{"compound": "tetragonal NbWC", "space_group": "P4/nmm, no. 129", "method": "DFT-PBEsol", "K0 [GPa]": 295}